{"formula": "triclinic MnAl2Se3S", "sg": "P1, no. 1", "xc": "DFT (r2SCAN)", "electron band mass [m_0]": 2.40}
{"formula": "orthorhombic V12Co3Ni", "sg": "Pmmm, no. 47", "xc": "DFT (r2SCAN)", "450 nm reflectance [%]": 63, "550 nm reflectance [%]": 72, "633 nm reflectance [%]": 70, "650 nm reflectance [%]": 71}
{"formula": "Ba4Sr3Ca2", "sg": "C2/m", "xc": "DFT (r2SCAN)", "Ba 5p orbital occupancy per atom": 6.0, "band center ε_5p − E_F of occupied Ba states [eV]": -14.53}
{"formula": "cubic TaMn4Pt", "sg": "F-43m, no. 216", "xc": "DFT (r2SCAN)", "DOS at E_F with SOC [per eV per atom]": 0.85, "E_coh with spin-orbit coupling [eV per atom]": 4.41}
{"formula": "monoclinic Pt2PoSe3", "sg": "C2/m, no. 12", "xc": "r2SCAN+rVV10", "computed E_gap with SO coupling [eV]": 0.00}
{"formula": "orthorhombic DyCuS2", "sg": "Pnma, no. 62", "xc": "DFT (r2SCAN)", "Dy 5d orbital occupancy per atom": 1.9, "Cu 3d orbital occupancy per atom": 9.7, "occupied Cu 3d band center relative to the valence band maximum [eV]": -1.86, "S 3p orbital occupancy per atom": 4.8, "occupied S 3p band center relative to the valence band maximum [eV]": -3.26}
{"formula": "Hf4ZrMo", "sg": "C2/m", "xc": "DFT (r2SCAN)", "⟨ε_2^inter⟩ (800–2500 nm)": 42}
{"formula": "tetragonal LaNiAsO", "sg": "P4/nmm, no. 129", "xc": "DFT (r2SCAN)", "average Bader volume per La atom [Å^3]": 19.5, "average Bader volume per Ni atom [Å^3]": 13.5, "average Bader volume per As atom [Å^3]": 23.3, "average Bader volume per O atom [Å^3]": 13.4}
{"formula": "tetragonal ScCo4B4", "sg": "P42/nmc, no. 137", "xc": "DFT (r2SCAN)", "Sc 3d projected DOS at the Fermi level (states/eV per Sc atom)": 0.34, "Co 3d projected DOS at the Fermi level (states/eV per Co atom)": 0.46, "B 2p projected DOS at the Fermi level (states/eV per B atom)": 0.13}
{"formula": "orthorhombic RbBaTaS4", "sg": "Pnma, no. 62", "xc": "r2SCAN + SOC", "magnitude of the valence-band spin splitting [meV]": 0.00, "VB spin-splitting coefficient α [eV Å]": 0.00, "conduction-electron spin splitting [meV]": 0.00, "spin-splitting coefficient α for conduction electrons [eV Å]": 0.00}
{"formula": "triclinic AuAsAt", "sg": "P-1, no. 2", "xc": "r2SCAN+rVV10", "in-plane electron mass [m_0]": 0.53, "electron DOS effective mass [m_0]": 1.6, "300 K effective density of conduction-band states N_C [cm^-3]": 4.9e+19, "energy separation to the next conduction band [eV]": 0.92, "hole effective mass [m_0]": 0.48, "in-plane effective mass of holes [m_0]": 0.40}
{"formula": "Sc2OI3", "sg": "C2/m", "xc": "r2SCAN+rVV10", "electron band mass [m_0]": 1.70}